Computed values

Compound & Space group & Case & Functional & Remark & Result \\
\hline
gas-phase electron-impact dissociative ionization IrO₂(OH)₂ + e⁻ → O⁺ + IrO(OH)₂ + 2e⁻ & - & - & ωB97M-V//ωB97X-D3(BJ) & not checked against measurements & thermochemical threshold energy at 0 K 16.72 eV \\
wurtzite GaN with 12.5% Sr and 12.5% Ti on the cation sublattice & - & fully relaxed Ga₃₆Sr₆Ti₆N₄₈ supercell, one special quasi-random structure & r²SCAN+rVV10 & not checked against measurements & static permittivity perpendicular to c (at fixed strain) 11.91; static permittivity along c (at fixed strain) 13.47 \\
an O vacancy with added N near the interface of amorphous Al2O3 on amorphous InGa3Zn2O8 & - & 0.3 Å into the amorphous InGa3Zn2O8 from interface 1 & hybrid DFT (HSE06) & one site in one model & net spin moment (charge state -1) 0.00 μB; length of the N atom's shortest bond, to Ga (charge state -1) 1.87 Å; intrinsic atomic orbital (IAO) charge of the N atom (charge state -1) -1.22 e \\
the reaction SiH3Br* → SiH2Br* + H* on W(110) & - & - & RPBE//rev-vdW-DF2 & not checked against measurements & reaction energy (each species adsorbed separately) -0.42 eV \\
gas-phase dissociative electron attachment e⁻ + ZnEt(SMe) → ZnEt + SMe⁻ & - & - & ωB97M-V//ωB97X-D3(BJ) & not checked against measurements & thermochemical threshold energy at 0 K 1.53 eV \\
silanol-terminated SiO₂ (α-cristobalite, (101) face) with 4.9 single ≡Si–OH sites per nm² & - & N atom (in Br2H2HfN; bonded to 2 H and Hf; accepting an H bond from O) of the adsorbed product of the step O-HfBr3* + NH3 → O-HfBr2(NH2)* + HBr (earlier: HfBr4 binds at O-H and loses Br as HBr), surface coverage 0.61 nm⁻² & PBEsol ΔSCF on r²SCAN+rVV10 geometries & its lab check passed, but had no case like this; the product may have lower forms & core-level N 1s binding energy (from the vacuum level of the adsorbate-free surface, calibrated to one measured line) 403.92 eV \\
gaseous RuOCl4 & - & name: tetrachlorooxoruthenium & ωB97M-V//ωB97X-D3(BJ) & - & ground-state spin multiplicity 1 \\
free-standing (0001) film of 4 cation layers cut from hexagonal (P-3m1) La2O3 & - & 3 H₂O adsorbed per side per 53 Å², (2×2) surface unit cell, indices of the 3.9 × 3.9 × 6.1 Å bulk cell & r²SCAN on r²SCAN+rVV10 geometries & not checked against measurements; the film left that phase as it relaxed, and what it became depends on the search; the phase may yet survive in DFT & excess energy per surface area (mean of both faces, relative to the crystal and free H2O at 0 K) -0.501 J/m²; energy relative to the bulk hexagonal (P-3m1) phase and free H2O at 0 K -209.0 meV per cation \\
4H-carborundum & - & La incorporated on the C sublattice (La(C)), 2b site, CN = 4 (Si), d_avg = 1.88 Å & hybrid DFT (HSE06) & - & distance from the La atom to its nearest neighbour, Si (charge +1) 2.60 Å; displacement of the La atom from the lattice site (charge +1) 0.69 Å; distance from the La atom to its nearest neighbour, Si (charge 0) 2.60 Å; displacement of the La atom from the lattice site (charge 0) 0.71 Å; distance from the La atom to its nearest neighbour, Si (charge -1) 2.63 Å; displacement of the La atom from the lattice site (charge -1) 0.69 Å \\
ordered Hf₀.₅Zr₀.₅O₂ & Pc & complex of H at an interstitial site and C incorporated on the O sublattice (Hᵢ–C(O)), polar orthorhombic phase, Hf and Zr in alternate (001) planes, charge 0, spin 1/2, on the O site with 2 Hf and 1 Zr at a mean 2.11 Å, about C1 symmetry, nucleus: Hf with 6 O at 2.07 to 2.23 Å, 1 C at 2.15 Å and 1 H at 2.54 Å, 2.15 Å from the atom with the most spin & r²SCAN on HSE06 geometries & this charge is never the stable one; the isotropic part lacks core polarization & isotropic ¹⁷⁷Hf hyperfine coupling a -28.0 MHz; axial ¹⁷⁷Hf hyperfine coupling b (A∥ = a + 2b) 1.34 MHz \\
surface reaction TiCl₄* + AlCl₃* → AlCl₄* + TiCl₃* on the Al-terminated γ-TiAl(110) surface & - & - & harmonic transition-state theory on rev-vdW-DF2 & this method missed its lab check on barriers; close to its periodic image, so may depend on the cell's size & log10 of the forward rate constant in s⁻¹ (200 °C, per site at unit coverages) 2.7; log10 of the forward rate constant in s⁻¹ (300 °C, per site at unit coverages) 4.4; log10 of the forward rate constant in s⁻¹ (400 °C, per site at unit coverages) 5.6; log10 of the backward rate constant in s⁻¹ (300 °C, per site at unit coverages) 10.2 \\
gas-phase dissociative ionization e⁻ + Ru(allyl)Cl(CO)2 → Ru(allyl)Cl(CO) + CO⁺ + 2 e⁻ & - & - & ωB97M-V//ωB97X-D3(BJ) & not checked against measurements & thermochemical threshold energy at 0 K 15.30 eV \\
gas-phase reaction AsMe2(vinyl) → AsMe2 + vinyl & - & - & PBE0-D3(BJ) & - & As-C distance to the leaving ligand in the reactant 1.940 Å; total Wiberg-Mayer bond order to the leaving ligand 0.96; relaxed force constant of the bond that breaks 267 N/m; Bader charge on the leaving ligand in the reactant -0.35 e; electronic dissociation energy to unrelaxed fragments 331 kJ/mol \\
amorphous Ta₂O₅ surface with an OH density of 4.7 nm⁻² & - & reaction O-[C3H9Si]* + HfCl4 → O-HfCl3* + [C3H9Si]Cl at a full inhibitor layer of (dimethylamino)trimethylsilane (bound by SiMe3(NMe2) + H* → SiC3H9* + C2H7N; 3.9 per nm²), 1.27 nm² of surface per supercell & ωB97M-V//r²SCAN+rVV10 & not checked against measurements; one patch of a glass that a learned potential made; the slab has a lower form & reaction energy (from the separated reactants to the adsorbed products) 0.49 eV; reaction energy (from the separated reactants to the separated products) 0.13 eV \\
Σ11 (110) twist grain boundary in bcc Ta & - & - & RPBE & not checked against measurements; the work of separation may be too high & work of separation 3.81 J/m² \\
slab model of the orthorhombic Pca21 ZrO₂ (011) surface (free-standing, 6 cation layers) & - & spontaneous polarization along c, positive termination gains 1 F⁻ and negative termination has 1 O swapped for F, both per 38 Å² & r²SCAN+rVV10 & the same calculation in HSE06 missed its lab check; the k-mesh can miss a band edge & ionisation energy (from the bulk band edge, polarization's positive face) 8.46 eV; ionisation energy (from the bulk band edge, polarization's negative face) 6.60 eV \\
conversion of adsorbed Mo(NH)F₅ to adsorbed Mo(HF)NF₄ on Mo/N-terminated β-Mo₂N(001) & - & - & RPBE//rev-vdW-DF2 & a lower path, on which other bonds change too, may exist & activation barrier from the adsorbed reactant 1.24 eV \\
bare NiAl(110) & - & surface Ni atom (bonded to 6 Al and 4 Ni, and to C of the adsorbate; 0.1 Å below the adsorbate-free surface's top heavy atom; one of 2 alike) beside reacted ZnMe2 (split into CH3Zn (on Al and Ni) and CH3 (on Al and Ni)), coverage 1.08 per nm² & PBEsol ΔSCF on r²SCAN+rVV10 geometries & its lab check passed, but had no case like this; other products may be lower & core-level Ni 2p3/2 binding energy (from the Fermi level, calibrated to one measured line) 852.60 eV; core-level Ni 2p3/2 binding-energy shift (relative to the substrate's own line) -0.27 eV \\
the aqueous cleavage of the Si-C bond of Si(CH2SiH3)2F-CH2SiH3 (a cluster model of SiC or SiCO) by OH⁻ & - & 3 further explicit waters, etchant at 1 mol/L, associative path & r²SCAN-D4/SMD//B3LYP-D4 & this method missed its lab check & Gibbs energy of the reactant complex relative to the separated reactants (25 °C) 31.3 kJ/mol; Gibbs energy of the first transition state relative to the separated reactants (Si-O forms, 25 °C) 46.8 kJ/mol; Gibbs energy of the intermediate relative to the separated reactants (adduct, 25 °C) 19.7 kJ/mol; Gibbs energy of the second transition state relative to the separated reactants (Si-C breaks and H transfer, 25 °C) 102.4 kJ/mol; Gibbs energy of the product complex relative to the separated reactants (25 °C) -92.1 kJ/mol \\
OH-terminated a-WO₃ (4.1 OH/nm²) as a model for tungsten native oxide & - & reaction O-H* + butanal → O-(butanal·H)*, 1.46 nm² surface unit cell, gas-phase pressure of 10 Pa & transition-state theory on rev-vdW-DF2//r²SCAN+rVV10 & this method missed its lab check on sticking probabilities; one patch of a glass that a learned potential made & Arrhenius activation energy of the reaction from the adsorbed state (250 °C) 0.48 eV; log10 of the rate constant of the reaction from the adsorbed state in s⁻¹ (250 °C) 7.1; log10 of the reverse rate constant in s⁻¹ (250 °C) 12.2; log10 of the forward rate per site in s⁻¹, ignoring the reverse reaction (250 °C) 2.6 \\
dissociative electron capture by SeH(NCO) in the gas phase giving SeH + NCO⁻ & - & - & r²SCAN-D4//ωB97X-D3(BJ) & not checked against measurements & thermochemical threshold energy at 0 K -0.94 eV \\
the bcc Mo(110) / C40 TaSi2(0001) junction & - & listed from the bottom up, matched at 11:4 surface cells, strained by up to 2.2%, each crystal's close-packed rows turned from the last one's by 11° & DFT-PBEsol & the same calculation in r2SCAN missed its lab check; an idealized interface & work of adhesion (between the lower Mo and the upper TaSi2) 4.65 J/m² \\
(0001) face of ruthenium with 25% of its hcp hollows filled by oxygen in a 2×2 superstructure & - & intact adsorbed PH3, surface coverage 0.99 nm⁻² & r²SCAN on r²SCAN+rVV10 geometries & at best metastable, as a reacted form is lower & work function with the adsorbate 4.65 eV \\
rutile SnO2 & P42/mnm & Zn on Sn's site, charge -2, no free-carrier scattering, 1e20 defects/cm³ & r²SCAN + T-matrix and Boltzmann transport & this method missed its lab check on dopants that give free carriers; the defect's scattering is probably a little low; the change in the bonds probably reaches beyond the atoms calculated & lattice thermal conductivity at 300 K (perpendicular to c) 34.4 W/(m K); lattice thermal conductivity at 300 K (along c) 48.9 W/(m K) \\
ionizing electron–molecule collision e + Ir(N₂) → N₂ + Ir⁺ + 2e in the gas phase & - & - & r²SCAN-D4//ωB97X-D3(BJ) & not checked against measurements; a ground state's spin is unsure & thermochemical threshold energy at 0 K 10.16 eV \\
amorphous Ga-Zn mixed oxide with a molar Ga-to-Zn ratio of 1:1 & - & Ga atom (neighbours O at 1.82, 1.83, 1.92 and 1.92 Å; nearest metal Zn at 2.84 Å; 7.72 Å from the defect) at an O vacancy holding one H (charge 0; as H on metal; the missing O was bonded to 2 Ga and 2 Zn; nearest metals Zn at 1.9 Å, Zn at 2.0 Å, Ga at 2.4 Å, Ga at 2.4 Å and Zn at 3.1 Å) & HSE06 on r²SCAN geometries & not checked against measurements; a learned potential made the glass; this method's Ga and In couplings were 30 to 70% too small in two measured radicals; the isotropic part lacks core polarization; this form is never the stable one in HSE06 & isotropic ⁶⁹Ga hyperfine coupling 46.8 MHz; principal ⁶⁹Ga hyperfine value (smallest in size) 45.4 MHz; principal ⁶⁹Ga hyperfine value (middle in size) 45.6 MHz; principal ⁶⁹Ga hyperfine value (largest in size) 49.3 MHz \\
bare Si(100), with buckled dimers (p(2×2)) & - & band of the antisymmetric Si-C stretch of CH3 bonded to Si (mixed with the rock of CH3 bonded to Si; one mode per cell) at the reacting site after the step SiMe3(NMe2) → SiMe3* + NMe2*, 1.2 nm² cell & DFT-PBEsol & not checked against measurements; the product may have lower forms & infrared intensity (per cell, field normal to the surface) 0.0 km/mol \\
amorphous mixed oxide of indium, gallium and zinc in the atomic proportions 3:1:1 & - & O atom (of a hydroxyl; neighbours In at 2.20 Å (which has 6 O), In at 2.24 Å (6 O); H at 0.970 Å; 0.97 Å from the defect) at interstitial H (charge -1; as a hydroxyl; nearest metals In at 2.6 Å, In at 2.6 Å, In at 3.2 Å, Ga at 3.3 Å and Zn at 3.7 Å) & LAK on r²SCAN geometries & such values missed their lab check; a learned potential made the glass; metals trap two of the electrons, and in HSE06 such forms are almost never as stable as charge +1; the sign means little, as η is near 1 & quadrupole coupling C_Q of ¹⁷O -6.83 MHz; field-gradient asymmetry η 0.77 \\
amorphous mixed oxide of indium, gallium and zinc in the atomic proportions 1:1:4 & - & Zn atom (neighbours O at 1.91, 1.93, 2.06, 2.24 and 2.25 Å; nearest metal Ga at 2.87 Å; 2.76 Å from the defect) at interstitial H (charge +1; as a hydroxyl; nearest metals Zn at 2.3 Å, Ga at 2.4 Å, Ga at 2.7 Å, Zn at 2.8 Å and Zn at 3.2 Å) & LAK ΔSCF on r²SCAN geometries & not checked against measurements; a learned potential made the glass; includes a lasting rearrangement of the glass; without the cell's charged background, about 0.2 eV higher per unit of positive charge & core-level Zn 2p binding-energy shift (relative to its element's mean in the defect-free film) 0.06 eV \\
the gas-phase dissociative electron attachment e⁻ + V(NEtMe)3 → V(NEtMe)2 + NEtMe⁻ & - & - & PBE0-D3(BJ)//ωB97X-D3(BJ) & not checked against measurements & thermochemical threshold energy at 0 K 2.51 eV \\
amorphous HfO2 with 6.7 OH per nm² & - & reaction O-H* + Hf(NEtMe)4 → O-Hf(NEtMe)3* + HNEtMe (Hf(NEtMe)4 = tetrakis(ethylmethylamido)hafnium) at a full inhibitor layer of butylphosphonic acid (bound by BuPO3H2 + OH* → PC4H10O3* + H2O; 3.3 per nm²), less one molecule per cell,, 1.19 nm² cell & rev-vdW-DF2//r²SCAN+rVV10 & not checked against measurements; one patch of a glass that a learned potential made & transition-state energy (relative to the separated reactants) -0.72 eV; activation barrier (from the adsorbed state) 0.44 eV; shift of the transition-state energy by the inhibitor (inhibited less uninhibited surface, each at its best site) 1.04 eV; reaction energy (from the separated reactants to the adsorbed products) -0.77 eV; reaction energy (from the separated reactants to the separated products) -1.25 eV \\
B- and P-doped silica glass with B:P:Si = 3:2:14 (simulated as Si₂₈B₆P₄O₇₅) & - & one Ar atom, most stable site in a single supercell, center 3.01 Å from the nearest unperturbed host atom, shortest guest–host distance d(Ar–O) = 3.09 Å, static & r²SCAN+rVV10 & the glass is a bond-switching model & Bader charge of Ar 0.00 e; largest displacement of an atom of the glass 0.09 Å; strain energy of the glass 0.00 eV \\